{"compound": "InGa3AlNAs4", "space_group": "Cm", "method": "r²SCAN", "energy of formation [eV/atom]": -0.39}
{"compound": "Ni5Fe5Y2", "space_group": "Amm2", "system": "(001)-plane biaxial strain: +1%", "method": "MACE-MPA-0 (machine-learned potential)", "volume [Å³/atom]": 14.5}
{"compound": "CrScO3", "space_group": "R3c", "system": "FM", "method": "PBE", "energy of formation [eV/atom]": -2.73}
{"compound": "LiBS2", "space_group": "R3m", "method": "PBE", "lowest optical phonon at the zone centre (negative if imaginary) [cm⁻¹]": 125.5}
{"compound": "Ga4Mo", "space_group": "Immm", "method": "PBEsol", "volume [Å³/atom]": 16.8}
{"compound": "CsNaF2", "space_group": "R-3m", "system": "+1.5% biaxial strain in the (0001) plane, other dimensions held", "method": "revPBE", "mean electron mass [m_e]": 0.47}
{"compound": "Y2GaN3", "space_group": "P3m1", "method": "WC", "hole mass (harmonic mean over directions) [m_e]": 1.885}
{"compound": "Ti2Pb4Sb2O13", "space_group": "Imm2", "system": "(100)-plane biaxial strain: +1.5%", "method": "PET-OMat-S (machine-learned potential)", "volume [Å³/atom]": 14.3}